First-principles data

We ran HSE06@PBE on orthorhombic ZnMg2Se2S (space group Cmc21, orthorhombic) (fixed Mg2CdSe2S cell) and found that its computed E_g (direct) is 3.099 eV.
We ran DFT-PBE on orthorhombic ordered Zr0.5Ti0.5Si (space group Pmn21, orthorhombic) (+0.8% (010) biaxial strain) and found that its density of electronic states g(E) within roughly 0.2 eV on either side of the Fermi level is 0.303 states/eV per atom, its energy relative to the unstrained structure is 1.669 meV/atom and its average in-plane stress (tensile positive) is 2.127 GPa.
When rhombohedral Ta3MnLi2O8 (space group R3m, rhombohedral) (+3% strain along the [0001] axis, no transverse cell relaxation) is calculated with DFT-PBEsol, the magnetic moment per atom is 0.32 μB per atom.
When tetragonal V2Ti2GeSi (space group P4mm, tetragonal) (fixed Hf2V2GeSi cell) is calculated with DFT-PBE, the average nearest-neighbor distance is 2.645 angstrom and the average first-shell bond length around the Ti site is 2.932 angstrom.